Compound & Space group & System & Method & Remark & Result \\
\hline
Cr₂SSeTe₄V & - & 2D form & DFT (r2SCAN) & not the ground state & density of states N(E) averaged over approximately E_F ± 0.4 eV 0.415 states/eV per atom; spin polarization near the Fermi level 39.61 %; maximum local spin moment 2.621 Bohr magnetons \\
Si₄W₃Zr₂ & C2/m & - & rev-vdW-DF2 & - & enthalpy of formation 0.01 eV/atom \\
Fe₂MnNi & Pmmm & - & PET-OMat-S (machine-learned potential) & - & bulk modulus K 128 GPa \\
B2 ScRu & Pm-3m & (110) surface, 13.6 Å film & DFT (PBEsol) & - & work function 3.76 eV \\